{"formula": "CsKNaYCl6", "sg": "F-43m", "xc": "LDA", "ΔEf [eV atom⁻¹]": -2.30}
{"formula": "monoclinic C4H9As7", "sg": "P21/m", "xc": "optB88-vdW", "mean density of states in a window of roughly ±0.4 eV centred on EF [states/eV per atom]": 0.107}
{"formula": "In3Al4P4Bi3", "sg": "R3m", "xc": "PBEsol", "mean density of states in a window of roughly ±0.4 eV centred on EF [states/eV per atom]": 0.345}
{"formula": "La2Cd2Ge", "sg": "Cmcm", "xc": "r²SCAN", "average volume per atom [Å³ per atom]": 28.4}
{"formula": "Rb2SiF6", "sg": "Fm-3m", "case": "on the lattice of Cs2SiF6", "xc": "PBEsol", "conduction-band effective mass [m_e]": 0.56}
{"formula": "orthorhombic La4In5Te13", "sg": "Pbam", "xc": "PBEsol", "mean density of states in a window of roughly ±0.4 eV centred on EF [states/eV per atom]": 0.217, "isotropic shear modulus μ (Hill approximation) [GPa]": 18.61, "modulus of elasticity (Hill average) [GPa]": 49.42, "Poisson's ratio from the Hill-averaged bulk and shear moduli": 0.328, "longitudinal wave speed cL in a polycrystal [km/s]": 3.345, "polycrystalline transverse sound velocity [km/s]": 1.692}
{"formula": "Ba4Sn2As5", "sg": "P2/m", "xc": "HSE06", "theoretical VBM–CBM gap [eV]": 0.00}
{"formula": "Ge4RuP4", "sg": "P1", "xc": "r²SCAN", "average volume per atom [Å³ per atom]": 18.1}
{"formula": "monoclinic Sb2AsS2", "sg": "C2/m", "case": "+1.5% isotropic strain within the (001) plane", "xc": "rVV10", "energy relative to the unstrained structure [meV atom⁻¹]": 2.309, "average in-plane stress (σxx + σyy)/2 (tensile > 0) [GPa]": 0.935}
{"formula": "tetragonal ordered Hf0.5Zr0.5SnAs", "sg": "P4mm", "xc": "OFR2", "ΔEf [eV atom⁻¹]": -0.56}
{"formula": "Os3Ge", "sg": "P63/mmc", "xc": "TASK", "mean density of states in a window of roughly ±0.2 eV centred on EF [states/eV per atom]": 1.026}
{"formula": "BaSrZrTaO6", "sg": "P4/nmm", "xc": "GAM", "mean density of states in a window of roughly ±0.4 eV centred on EF [states/eV per atom]": 0.207}